At the RPBE on r²SCAN geometries level, the recoil ejection of S from the surface of monolayer of MoS2, then modified (S replaced by 2 O: 2.9 per nm²) (kick along the outward normal to the S atom, which has 4 S-Mo bonds to the surface and lies 2.17 Å below the highest atom, 1.40 nm² cell at 0 K) (remark: not checked against measurements) shows an unrelaxed binding energy of S (cost of removal as a neutral atom, all atoms fixed) of 5.06 eV.

According to RPBE on r²SCAN geometries, the recoil ejection of O from the surface of initially bare cubic TaN(100), then modified (added O: 1.3 per nm²) (kick along the outward normal to the O atom, which has 1 O-Ta bond to the surface and is outermost, 0.77 nm² cell at 0 K) (remark: not checked against measurements) has an unrelaxed binding energy of O (cost of removal as a neutral atom, all atoms fixed) of 8.56 eV.